First-principles data

rhodium silicide Rh4Si5 (P21/m) by DFT (r2SCAN) -> stiffness matrix element C11 314 GPa, stiffness matrix element C12 155 GPa, stiffness matrix element C13 118 GPa, stiffness matrix element C22 285 GPa, stiffness matrix element C23 125 GPa, stiffness matrix element C33 385 GPa
calcium nitride fluoride (R-3m) by DFT (r2SCAN) -> stiffness matrix element C11 169 GPa, stiffness matrix element C12 42.8 GPa, stiffness matrix element C13 36.7 GPa, stiffness matrix element C33 115 GPa, stiffness matrix element C44 38.5 GPa, stiffness matrix element C14 -8.3 GPa
Sr5Si2N6 (C2/c) by DFT (r2SCAN) -> stiffness matrix element C44 48.7 GPa, stiffness matrix element C55 51.8 GPa, stiffness matrix element C66 41.5 GPa, stiffness matrix element C15 -0.6 GPa, stiffness matrix element C25 -4.1 GPa, stiffness matrix element C35 -19.8 GPa
Sr2Pb2HoCu3O8 (P21/c) by DFT (r2SCAN) -> stiffness matrix element C11 177 GPa, stiffness matrix element C12 52.9 GPa, stiffness matrix element C13 51.7 GPa, stiffness matrix element C22 214 GPa, stiffness matrix element C23 76.9 GPa, stiffness matrix element C33 209 GPa
Pd8SbAs2 (C2/m) by DFT (r2SCAN) -> stiffness matrix element C46 4.5 GPa
Pt-Cu-Ga compound Pt2CuGa3 (R-3c) by DFT (r2SCAN) -> stiffness matrix element C11 143 GPa, stiffness matrix element C12 141 GPa, stiffness matrix element C13 94.9 GPa, stiffness matrix element C33 288 GPa, stiffness matrix element C44 58.4 GPa, stiffness matrix element C14 -1.0 GPa
La-Mg-Al compound LaMgAl4 (P6/mmm) by DFT (r2SCAN) -> stiffness matrix element C11 122 GPa, stiffness matrix element C12 64.2 GPa, stiffness matrix element C13 29.7 GPa, stiffness matrix element C33 118 GPa, stiffness matrix element C44 50.1 GPa
barium nickel chromium oxide BaNiCr2O8 (R-3) by r2SCAN+U -> stiffness matrix element C15 1.2 GPa
AsP2 (C2/m) by r2SCAN+rVV10 -> stiffness matrix element C46 -7.0 GPa
Ba-Ag-Al compound Ba2AgAl7 (P-4m2) by DFT (r2SCAN) -> stiffness matrix element C11 94.8 GPa, stiffness matrix element C12 21.9 GPa, stiffness matrix element C13 42.7 GPa, stiffness matrix element C33 93.1 GPa, stiffness matrix element C44 36.0 GPa, stiffness matrix element C66 33.0 GPa
Ag2AsTeS4 (P1) by r2SCAN+rVV10 -> stiffness matrix element C44 7.4 GPa, stiffness matrix element C55 10.4 GPa, stiffness matrix element C66 16.2 GPa, stiffness matrix element C14 3.7 GPa, stiffness matrix element C15 2.9 GPa, stiffness matrix element C16 2.0 GPa
C2H10MoN2O10S2 (C2/c) by r2SCAN+U+rVV10 -> stiffness matrix element C11 44.1 GPa, stiffness matrix element C12 10.2 GPa, stiffness matrix element C13 18.2 GPa, stiffness matrix element C22 57.8 GPa, stiffness matrix element C23 16.3 GPa, stiffness matrix element C33 93.9 GPa
strontium rhodium platinum germanide SrRhPtGe2 (P4/nmm) by DFT (r2SCAN) -> stiffness matrix element C11 176 GPa, stiffness matrix element C12 82.5 GPa, stiffness matrix element C13 89.5 GPa, stiffness matrix element C33 154 GPa, stiffness matrix element C44 55.4 GPa, stiffness matrix element C66 52.9 GPa
strontium iridium germanide Sr2IrGe (Amm2) by DFT (r2SCAN) -> stiffness matrix element C44 28.1 GPa, stiffness matrix element C55 18.0 GPa, stiffness matrix element C66 16.7 GPa
Ag-Au-Zn compound AgAuZn6 (R-3) by DFT (r2SCAN) -> stiffness matrix element C15 -4.6 GPa
zirconium tantalum telluride ZrTaTe4 (P-3m1) by r2SCAN+rVV10 -> stiffness matrix element C11 86.3 GPa, stiffness matrix element C12 17.0 GPa, stiffness matrix element C13 13.0 GPa, stiffness matrix element C33 39.3 GPa, stiffness matrix element C44 16.4 GPa, stiffness matrix element C14 -6.1 GPa
Ca-Au-In compound Ca4AuIn3 (P4/mmm) by DFT (r2SCAN) -> stiffness matrix element C11 61.1 GPa, stiffness matrix element C12 29.4 GPa, stiffness matrix element C13 36.4 GPa, stiffness matrix element C33 50.8 GPa, stiffness matrix element C44 36.2 GPa, stiffness matrix element C66 34.2 GPa
terbium platinum aluminum silicide Tb2PtAl6Si4 (R-3m) by DFT (r2SCAN) -> stiffness matrix element C11 173 GPa, stiffness matrix element C12 62.4 GPa, stiffness matrix element C13 52.2 GPa, stiffness matrix element C33 159 GPa, stiffness matrix element C44 55.5 GPa, stiffness matrix element C14 12.9 GPa
SnCa2O2Se2 (C2/m) by DFT (r2SCAN) (remark: elastically unstable) -> stiffness matrix element C11 115 GPa, stiffness matrix element C12 30.1 GPa, stiffness matrix element C13 42.0 GPa, stiffness matrix element C22 125 GPa, stiffness matrix element C23 28.6 GPa, stiffness matrix element C33 81.7 GPa
Sc3Ti (Imm2) by DFT (r2SCAN) -> stiffness matrix element C11 109 GPa, stiffness matrix element C12 31.4 GPa, stiffness matrix element C13 45.7 GPa, stiffness matrix element C22 122 GPa, stiffness matrix element C23 29.5 GPa, stiffness matrix element C33 120 GPa
Be2BO4H (Pbca) by DFT (r2SCAN) -> stiffness matrix element C11 343 GPa, stiffness matrix element C12 37.7 GPa, stiffness matrix element C13 24.8 GPa, stiffness matrix element C22 105 GPa, stiffness matrix element C23 45.2 GPa, stiffness matrix element C33 120 GPa
IrCu3La6Sr2O16 (C2/m) by DFT (r2SCAN) -> stiffness matrix element C46 15.5 GPa
YSc3B4O12 (P-1) by DFT (r2SCAN) -> stiffness matrix element C24 39.9 GPa, stiffness matrix element C25 -4.7 GPa, stiffness matrix element C26 -4.7 GPa, stiffness matrix element C34 29.3 GPa, stiffness matrix element C35 7.8 GPa, stiffness matrix element C36 -2.4 GPa
vanadium manganese arsenide VMnAs2 (Pnnm) by DFT (r2SCAN) -> stiffness matrix element C44 49.4 GPa, stiffness matrix element C55 94.3 GPa, stiffness matrix element C66 80.4 GPa
Fe7Ca3Si6O24 (P1) by r2SCAN+U -> stiffness matrix element C44 75.3 GPa, stiffness matrix element C55 81.0 GPa, stiffness matrix element C66 82.0 GPa, stiffness matrix element C14 0.0 GPa, stiffness matrix element C15 0.5 GPa, stiffness matrix element C16 0.8 GPa
strontium calcium iridium oxide Sr2Ca2IrO6 (C2) by DFT (r2SCAN) -> stiffness matrix element C46 3.6 GPa
Cr-Fe-Pt compound CrFePt6 (P4/mmm) by DFT (r2SCAN) -> stiffness matrix element C11 336 GPa, stiffness matrix element C12 193 GPa, stiffness matrix element C13 192 GPa, stiffness matrix element C33 336 GPa, stiffness matrix element C44 111 GPa, stiffness matrix element C66 115 GPa
calcium nickel silicide CaNi5Si2 (Immm) by DFT (r2SCAN) -> stiffness matrix element C11 189 GPa, stiffness matrix element C12 95.5 GPa, stiffness matrix element C13 96.8 GPa, stiffness matrix element C22 288 GPa, stiffness matrix element C23 79.1 GPa, stiffness matrix element C33 212 GPa
AuSc6As2Se3 (C2/m) by DFT (r2SCAN) -> stiffness matrix element C46 -12.5 GPa
C16H14CaO8 (C2/c) by r2SCAN+rVV10 -> stiffness matrix element C44 3.8 GPa, stiffness matrix element C55 8.3 GPa, stiffness matrix element C66 9.1 GPa, stiffness matrix element C15 -10.2 GPa, stiffness matrix element C25 0.6 GPa, stiffness matrix element C35 -6.4 GPa
C26H24Cd2N6O14 (P-1) by r2SCAN+rVV10 -> stiffness matrix element C24 -5.6 GPa, stiffness matrix element C25 2.1 GPa, stiffness matrix element C26 10.5 GPa, stiffness matrix element C34 -2.6 GPa, stiffness matrix element C35 4.0 GPa, stiffness matrix element C36 2.5 GPa
Yb-Hg compound YbHg2 (P6/mmm) by DFT (r2SCAN) -> stiffness matrix element C11 121 GPa, stiffness matrix element C12 59.1 GPa, stiffness matrix element C13 24.4 GPa, stiffness matrix element C33 64.8 GPa, stiffness matrix element C44 15.2 GPa